1. tungsten carbide [P-6m2], diffusion of interstitial N, resting state: N_C + kicked-out C: PBEsol on rescaled r2SCAN geometries (remark: not checked against measurements; a lower path may have been missed) migration barrier for 3D diffusion without ZPE correction 2.40 eV, E_m for 3D diffusion (incl. r2SCAN ZPE) 2.33 eV